Calculated properties

[PBEsol ΔSCF on r²SCAN geometries] Ga1 In1 O4 Zn1 (space group P2/m), F(O)–Fᵢ pair, Ga and Zn ordered in rows, charge 0, on the O site with 2 Ga at 1.89 to 1.90 Å and 2 Zn at 1.99 to 2.34 Å, atom: Ga with 4 O at 1.89 to 2.11 Å and 2 F at 1.90 to 1.98 Å, 1.9 Å from the defect (remark: such values missed their lab check, which had only other elements): core-level Ga 2p binding-energy shift (relative to the perfect crystal) = -0.03 eV